Ge, complex formed by a substitutional phosphorus atom and a substitutional phosphorus atom, at the measured lattice, charge 0, D3d symmetry, local vibrational mode: the highest of 2, shared by the defect's P and P, 2-fold degenerate | r²SCAN (remark: the cell may be too small; may depend on the cell's size and k-points) | share of the mode's kinetic energy (on a Ge 2.35 Å from the defect's P, the 5th highest in share of 6 such) 0.03 | share of the mode's kinetic energy (on a Ge 2.35 Å from the defect's P, the 6th highest in share of 6 such) 0.03
hexagonal La2O3 (P-3m1, trigonal), complex formed by interstitial hydrogen and a substitutional hafnium impurity at the lanthanum site, charge 0, at a 4-fold site of O, Cs symmetry, local vibrational mode: the 5th highest of 5, mostly of atoms other than the defect's H | r²SCAN (remark: may lie within the host's longitudinal optical band) | share of the mode's kinetic energy (on an O 2.74 Å from the defect's H) 0.03